Computed values

a free-standing (101) film of 5 cation layers cut from tetragonal (P42/nmc) Hf0.5Zr0.5O2, indexed on a 3.6 × 3.6 × 5.2 Å cell, Hf and Zr in alternate planes, with 1 × (O replaced by 2 F) on each face per 45 Å² cell / one-shot HSE06 on r2SCAN+rVV10 orbitals and geometries (remark: not checked against measurements; the bare film is only metastable) / energy of the exchange reaction between the bare film and HF, evolving H₂O, per O replaced by 2 F (negative if exothermic): -2.471 eV / ΔIP vs. bare film (bulk VBM reference, mean of both surfaces): 0.78 eV
slab model of the antipolar orthorhombic Pbca HfO₂ (100) surface (free-standing, 6 cation layers), indexed on a 10.0 × 5.2 × 5.0 Å cell, with 3 H2O taken up on each face per 26 Å² cell / r2SCAN on r2SCAN+rVV10 geometries (remark: the same calculation in r2SCAN+rVV10 missed its lab check; the bare film is only metastable) / total-energy change on adsorption per H₂O added to the pristine slab (negative if stabilizing): -1.417 eV
polar o-phase (Pca21) ZrO₂ (101) film with 6 layers of metal ions and vacuum on both sides, polar axis c, 1×2 cell, with 1 × (O²⁻ added on the positive face and O²⁻ taken off on the negative face) per 74 Å² cell / one-shot HSE06 on r2SCAN+rVV10 orbitals and geometries (remark: not checked against measurements; the bare film is only metastable) / energy change ΔE on adding charges to the faces of the bare film, per pair (negative if exothermic): -0.922 eV / ΔIP vs. bare film (bulk VBM reference, mean of both surfaces): 0.14 eV